Calculated properties

[r²SCAN] C15 NbCr2 [Fd-3m]: near-Fermi-level density of states (DOS, window half-width ≈ 0.2 eV) = 0.959 states/eV per atom
[r2SCAN+rVV10] orthorhombic Cu3Ag3Sn2 [Pmm2]: near-Fermi-level density of states (DOS, window half-width ≈ 0.2 eV) = 0.256 states/eV per atom
[rev-vdW-DF2] body-centered cubic Mo: near-Fermi-level density of states (DOS, window half-width ≈ 0.2 eV) = 0.631 states/eV per atom, mean magnitude of the group velocity on the Fermi surface = 7.897 10⁵ m/s, G_VRH = 119.0 GPa, E_Hill = 310.6 GPa, elastic stiffness c11 = 472.5 GPa, elastic stiffness c12 = 163.3 GPa; vs experiment: shear modulus 126 GPa (bcc), Young's modulus 325 GPa (bcc), C11 440.8 GPa (bcc, single crystal, 298 K), C12 176 GPa (bcc, single crystal, 298 K)
[r²SCAN] WReO6, ultrathin sheet, biaxial strain ε_∥ = +1.2% (remark: doubtful): near-Fermi-level density of states (DOS, window half-width ≈ 0.2 eV) = 0.196 states/eV per atom
[PW91] tetragonal WMoO6 [P4/mmm] (remark: doubtful): near-Fermi-level density of states (DOS, window half-width ≈ 0.2 eV) = 0.076 states/eV per atom
[LAK] tetragonal Ba2AsTaO6 [P4/mmm], with the lattice vectors of Ba2SbTaO6: near-Fermi-level density of states (DOS, window half-width ≈ 0.2 eV) = 0.046 states/eV per atom
[PBE] monoclinic HfZrN2 [C2/m]: near-Fermi-level density of states (DOS, window half-width ≈ 0.2 eV) = 0.253 states/eV per atom
[SCAN] orthorhombic WGeSi [Cmcm], ε_[100] = +1.6%, uniaxial (remark: doubtful): near-Fermi-level density of states (DOS, window half-width ≈ 0.2 eV) = 0.089 states/eV per atom